Calculated properties

We ran r2SCAN on V3RuRh2 [Cmmm] and found that its electronic DOS at the Fermi energy is 0.87 per eV per atom.
We ran r2SCAN+rVV10 on RbTlHg2Se4 [I222] and found that its energy above the hull (EAH) is 10 meV per atom, its cohesive energy per atom is 2.46 eV atom⁻¹, its ρ is 6.62 g/cc and its E_form (SOC) is -0.528 eV atom⁻¹.
We ran r2SCAN on La2ScRh3Ge4 [P-4m2] and found that its absorption cross section per particle volume (C_abs/V) for a small sphere immersed in water, 400 to 700 nm is 20 μm²/μm³ and its absorption cross section per particle volume (C_abs/V) for a small sphere immersed in water, 700 to 1350 nm is 6.8 μm²/μm³.
When Ca2Rh3ZnAs4 [P-4m2] is calculated with r2SCAN, the average Bader volume per Ca atom is 13.7 Å³, the average Bader volume per Rh atom is 20.0 Å³, the average Bader volume per Zn atom is 14.2 Å³ and the average Bader volume per As atom is 20.4 Å³.
We ran r2SCAN+U+rVV10 on FeC2O4·2H2O [C2/c] and found that its oxygen 2p occupation number per atom is 4.8 and its occupied O 2p band centre relative to the VBM is -5.28 eV.
When SrIrAl2 [R-3m] is calculated with r2SCAN, the Al NQCC (absolute value) is 17.6 MHz and the frequency of the uppermost Al NQR line is 5.27 MHz.
We ran r2SCAN on Ba4SnBi [I41/amd] and found that its bulk resistivity times mean free path along the axis where the product is largest is 75.0 ×10⁻¹⁶ Ω m² and its transport spin polarisation is 98 %.
When Y2H2S [P-3m1] is calculated with r2SCAN, the absorption cross section per particle volume (C_abs/V) for a small sphere immersed in water, 400 to 700 nm is 30 μm²/μm³ and the absorption cross section per particle volume (C_abs/V) for a small sphere immersed in water, 700 to 1350 nm is 9.6 μm²/μm³.
We ran r2SCAN on PbBi2MgO6 [R3] and found that its principal EFG component Vzz at the Pb site is 12.1 ×10²¹ V/m², its ηQ(Pb) is 0.00, its principal EFG component Vzz at the Mg site is 0.76 ×10²¹ V/m², its ηQ(Mg) is 0.00, its Mg NQCC (absolute value) is 3.67 MHz and its frequency of the uppermost Mg NQR line is 1.10 MHz.
We ran r2SCAN on Y2Pd3AuAl4 [P-4m2] and found that its width of the hyperbolic region is 0.00 eV and its avg. Im ε_inter for λ from 800 to 2500 nm is 32.
When Sc4Pt5Zn [P4/mmm] is calculated with r2SCAN, the mean atoms-in-molecules (AIM) charge on Sc is 1.69 e, the mean atoms-in-molecules (AIM) charge on Pt is -1.46 e and the mean atoms-in-molecules (AIM) charge on Zn is 0.55 e.
We ran r2SCAN+rVV10 on Pd2RuTe6 [Pnnm] and found that its palladium 4d occupation number per atom is 9.2, its centroid of the occupied Pd 4d PDOS (EF = 0) is -3.65 eV, its ruthenium 4d occupation number per atom is 7.5, its centroid of the occupied Ru 4d PDOS (EF = 0) is -2.31 eV, its tellurium 5s occupation number per atom is 1.8 and its centroid of the occupied Te 5s PDOS (EF = 0) is -11.72 eV.
When In12Sn2Bi7 [P-6] is calculated with r2SCAN+rVV10, the E_form is 0.08 eV atom⁻¹.
When LaAgGa3 [I4mm] is calculated with r2SCAN, the V/N is 20.7 Å^3/atom.
When BaZrSi2O7 [C2] is calculated with r2SCAN, the E_form is -3.27 eV atom⁻¹.
We ran r2SCAN on Mn2Si [P63/mmc] and found that its manganese 3d occupation number per atom is 5.9, its centroid of the occupied Mn 3d PDOS (EF = 0) is -2.52 eV, its silicon 3p occupation number per atom is 3.2 and its centroid of the occupied Si 3p PDOS (EF = 0) is -4.32 eV.
When V2CoRhGe2 [Pm] is calculated with r2SCAN, the magnetic moment per atom is 0.00 Bohr magnetons per atom.
We ran r2SCAN on ordered CoIn0.5Ga0.5 [P4/mmm] and found that its ωp is 3.21 eV, its RMS Fermi velocity is 3.46 ×10⁵ m/s, its interconnect figure of merit ρλ is 18.6 ×10⁻¹⁶ Ω m², its min. plasma freq. is 3.01 eV, its largest intraband plasma frequency is 3.31 eV and its resistivity–mean free path product along the best axis is 17.7 ×10⁻¹⁶ Ω m².
When HfNiRhZn [I-4m2] is calculated with r2SCAN, the ε2^inter(0.5 eV) is 20, the ε2^inter(0.75 eV) is 28, the ε2^inter(1 eV) is 33, the ε2^inter(1.25 eV) is 27, the ε2^inter(1.5 eV) is 24 and the ε2^inter(2 eV) is 18.
When LiTlNiF6 [P42nm] is calculated with HSE06, the maximum absolute local magnetic moment on Ni (atomic-sphere integration) is 1.76 Bohr magnetons.
When Rh2Zn3Ga2 [C2/m] is calculated with r2SCAN, the reflectance at a wavelength of 450 nm is 48 %, the reflectance at a wavelength of 550 nm is 46 %, the reflectance at a wavelength of 633 nm is 45 % and the reflectance at a wavelength of 650 nm is 45 %.
We ran r2SCAN+rVV10 on Tl2InGaI4 [P2/m] and found that its mean atoms-in-molecules (AIM) charge on Tl is 0.58 e, its mean atoms-in-molecules (AIM) charge on In is 0.63 e, its mean atoms-in-molecules (AIM) charge on Ga is 0.58 e and its mean atoms-in-molecules (AIM) charge on I is -0.59 e.
We ran r2SCAN+rVV10 on GaBi (gallium bismuthide) [C2/m] and found that its real part ε1 of the complex permittivity for 633 nm light is -35 and its optical dielectric constant (imaginary part, 633 nm) is 24.
We ran HSE06 on LiLaNp2O8 [Cmmm] and found that its calculated Eg (direct) is 3.38 eV.